First-principles data

At the r²SCAN level, Ba2Nb2O5 (I4/mmm) shows a density ρ of 6.54 g/cc, an energy relative to the most stable decomposition products of 60 meV per atom, an E_coh per atom of 6.31 eV per atom and a DOS at the Fermi level of 0.29 per eV per atom.
According to r²SCAN+rVV10, VPdCuP2 (P21/m) has a density ρ of 7.03 g/cc, an energy relative to the most stable decomposition products of 174 meV per atom, an E_coh per atom of 4.52 eV per atom and a DOS at the Fermi level of 0.50 per eV per atom.
At the r²SCAN+rVV10 level, As4Co3CuTa (P4/nmm) shows a density ρ of 9.22 g/cc, an energy relative to the most stable decomposition products of 326 meV per atom, an E_coh per atom of 4.40 eV per atom and a DOS at the Fermi level of 0.49 per eV per atom.
According to r²SCAN, Fe2GaGe2SiY2 (P1) (spin polarisation off) has a density ρ of 6.41 g/cc, an E_coh per atom of 4.62 eV per atom and a DOS at the Fermi level of 0.485 per eV per atom.
At the r²SCAN level, AlBiGe (Cc) shows a density ρ of 5.88 g/cc, an energy relative to the most stable decomposition products of 64 meV per atom, an E_coh per atom of 3.19 eV per atom and a DOS at the Fermi level of 0.00 per eV per atom.
At the r²SCAN level, Al4FeZr (P4/mmm) shows a density ρ of 4.50 g/cc, an energy relative to the most stable decomposition products of 59 meV per atom, an E_coh per atom of 4.52 eV per atom and a DOS at the Fermi level of 0.33 per eV per atom.
At the r²SCAN level, Mn5FeCo4 (P4/mmm) shows a density ρ of 7.92 g/cc, an energy relative to the most stable decomposition products of 166 meV per atom, an E_coh per atom of 4.03 eV per atom and a DOS at the Fermi level of 0.65 per eV per atom.
According to r²SCAN+rVV10, Au2MoPd2Te5 (C2/m) has a density ρ of 9.74 g/cc, an energy relative to the most stable decomposition products of 205 meV per atom, an E_coh per atom of 3.57 eV per atom and a DOS at the Fermi level of 0.44 per eV per atom.
At the r²SCAN+U level, FeKO4Si (Cc) shows a density ρ of 2.91 g/cc and an energy relative to the most stable decomposition products of -13 meV per atom.
At the r²SCAN+rVV10 level, CoGeMo2Se6 (P2_1/c) shows a density ρ of 6.67 g/cc, an energy relative to the most stable decomposition products of 61 meV per atom and an E_coh per atom of 4.25 eV per atom.
At the r²SCAN level, MnScTi2 (Pmmn) shows a density ρ of 4.38 g/cc, an energy relative to the most stable decomposition products of 21 meV per atom, an E_coh per atom of 4.20 eV per atom and a DOS at the Fermi level of 0.44 per eV per atom.
According to r²SCAN, Li8S14V5 (P2_1/m) has a density ρ of 2.86 g/cc, an energy relative to the most stable decomposition products of 52 meV per atom and an E_coh per atom of 4.08 eV per atom.
According to r²SCAN, H3LiMg (Pmma) has a density ρ of 1.17 g/cc and an E_coh per atom of 2.37 eV per atom.
According to r²SCAN, rock-salt VN (Fm-3m) has a density ρ of 6.05 g/cc, an energy relative to the most stable decomposition products of 132 meV per atom, an E_coh per atom of 5.95 eV per atom and a DOS at the Fermi level of 0.80 per eV per atom. As measured, VN (Fm-3m) has a density of 6.1 g/cm³ (given as specific gravity) and a cohesive energy of 6.34 eV per atom (NaCl type).
According to r²SCAN, Fe4CuAl5 (P4/m) has a density ρ of 5.57 g/cc, an energy relative to the most stable decomposition products of 25 meV per atom, an E_coh per atom of 4.27 eV per atom and a DOS at the Fermi level of 0.34 per eV per atom.
According to r²SCAN+D4, BiGa3GeLiSb (R3m) has a density ρ of 6.05 g/cc, an energy relative to the most stable decomposition products of 26 meV per atom and a DOS at the Fermi level of 0.01 per eV per atom.
At the r²SCAN level, W3SiN5 (P-3) shows a density ρ of 11.42 g/cc, an energy relative to the most stable decomposition products of 8 meV per atom, an E_coh per atom of 6.57 eV per atom and a DOS at the Fermi level of 0.03 per eV per atom.
According to r²SCAN, Al2BeO4 (Fd-3m) has a density ρ of 3.71 g/cc, an energy relative to the most stable decomposition products of 54 meV per atom and an E_coh per atom of 6.37 eV per atom. As measured, Al2BeO4 (chrysoberyl, Pnma) has a density of 3.69 g/cm³ (X-ray density from cell).
At the r²SCAN+rVV10 level, Mn6P2Te3 (Cmme) shows a density ρ of 5.06 g/cc and an E_coh per atom of 3.74 eV per atom.
According to r²SCAN+U, FeTiO3F (P41) has a density ρ of 4.37 g/cc and an energy relative to the most stable decomposition products of 20 meV per atom. Experimentally, FeTiO3F (rutile, P42/mnm) has a density of 4.39 g/cm³ (X-ray density, X-ray cell).
According to r²SCAN, C2Ni2Sr (Pbam) has a density ρ of 4.96 g/cc, an energy relative to the most stable decomposition products of 108 meV per atom, an E_coh per atom of 5.31 eV per atom and a DOS at the Fermi level of 0.22 per eV per atom.
According to r²SCAN+U, Ga2MoO6 (P-1) has a density ρ of 5.63 g/cc.
At the r²SCAN+U level, Cu3La4MoO12 (P6_3/mmc) shows a density ρ of 5.73 g/cc and an energy relative to the most stable decomposition products of 25 meV per atom.
According to r²SCAN, Al2O3 (P2/m) has a density ρ of 3.14 g/cc, an energy relative to the most stable decomposition products of 245 meV per atom and an E_coh per atom of 6.21 eV per atom. Measurements on Al2O3 (R-3c) find a density of 3.96 g/cm³ (ceramic, sintered). Measurements on Al2O3 (phase not stated) find a cohesive energy of 6.428 eV per atom.
At the r²SCAN+U level, LiNiO2 (C2/c) shows a density ρ of 4.86 g/cc and an energy relative to the most stable decomposition products of 15 meV per atom. In experiments on LiNiO2 (layered, R-3m), the density is 4.8 g/cm³ (theoretical (crystallographic) density).
At the r²SCAN level, Ge5Sc2 (R-3m) shows a density ρ of 5.03 g/cc, an energy relative to the most stable decomposition products of 103 meV per atom, an E_coh per atom of 4.33 eV per atom and a DOS at the Fermi level of 0.19 per eV per atom.
At the r²SCAN level, CoFe2Si (P4/nmm) shows a density ρ of 7.57 g/cc, an energy relative to the most stable decomposition products of 2 meV per atom, an E_coh per atom of 5.01 eV per atom and a DOS at the Fermi level of 0.55 per eV per atom.
At the r²SCAN level, Si2VW (Immm) shows a density ρ of 8.91 g/cc, an energy relative to the most stable decomposition products of 274 meV per atom, an E_coh per atom of 5.65 eV per atom and a DOS at the Fermi level of 0.66 per eV per atom.
According to r²SCAN, lautite (AsCuS) has a density ρ of 4.90 g/cc, an energy relative to the most stable decomposition products of -12 meV per atom, an E_coh per atom of 3.48 eV per atom and a DOS at the Fermi level of 0.02 per eV per atom. Measurements on AsCuS (lautite, Pna21) find a density of 4.818 g/cm³ (calculated from X-ray cell).
At the r²SCAN level, Ba2Ru2Sb4Zn (I4/mmm) shows a density ρ of 5.93 g/cc, an energy relative to the most stable decomposition products of 288 meV per atom, an E_coh per atom of 3.56 eV per atom and a DOS at the Fermi level of 0.59 per eV per atom.
At the r²SCAN+rVV10 level, P12O25 (Pmn21) shows a density ρ of 2.92 g/cc, an energy relative to the most stable decomposition products of 10 meV per atom and an E_coh per atom of 5.11 eV per atom.
At the r²SCAN level, CaRuO5 (P1) shows a density ρ of 3.53 g/cc, an energy relative to the most stable decomposition products of 87 meV per atom and an E_coh per atom of 4.70 eV per atom.